crystal & system & functional & remark & result \\
\hline
substrate-free HfO2 film 6 cation layers thick, cut parallel to the (110) plane of the tetragonal P42/nmc crystal & hkl in the 3.6 × 3.6 × 5.2 Å cell setting, O → 2 Cl substitution at a coverage of 1 per 26 Å² on each surface & one-shot HSE06 on r²SCAN+rVV10 orbitals and geometries & not checked against measurements; the film left that phase as it relaxed, and what it became depends on the search & area-normalized excess energy ΔE/2A (average of both faces, relative to the crystal and free HCl and H2O at 0 K) 0.605 J/m^2; ΔE vs. bulk m-phase (P21/c) and free HCl and H2O at 0 K 319.2 meV per cation \\
freestanding (101)-oriented ZrO2 thin film 8 cation layers thick, cut from the ferroelectric orthorhombic Pca2_1 phase & top and bottom surfaces each with 3 adsorbed HF per 37 Å² cell, polar direction c & r²SCAN on r²SCAN+rVV10 geometries & not checked against measurements; includes the effect of the field from its faces' net charge; it may have no barrier to the lower form; only metastable & slab energy in excess of the bulk crystal and free HF at 0 K, divided by the total area of both surfaces -0.717 J/m^2; E_form from bulk monoclinic P21/c and free molecular HF at 0 K -157.6 meV per cation; average adsorption energy E_ads per HF molecule, referenced to the clean slab (negative if favourable) -2.020 eV \\
substrate-free Hf0.5Zr0.5O2 film 3 cation layers thick, cut parallel to the (100) plane of the tetragonal P42/nmc crystal & indexing cell: 3.6 × 3.6 × 5.2 Å, cation order: alternating Hf/Zr planes, adsorbates: none & r²SCAN on r²SCAN+rVV10 geometries & not checked against measurements; the film left that phase as it relaxed, and what it became depends on the search & surface excess energy per unit area relative to the parent crystal, averaged over both sides 1.484 J/m^2; E − E(bulk monoclinic P21/c) 1258.7 meV per cation; magnitude of the vacuum potential step across the slab 0.10 eV \\